Computed values

Y₃Cu in P4/mmm | r²SCAN | mean atomic volume 27.2 Å³ per atom